Ga2CaSe2Br2 (P3m1); DFT-HSE06; computed smallest direct gap: 1.91 eV
BaBiCl (I4/mmm); r2SCAN+rVV10; heat of formation: -1.91 eV/atom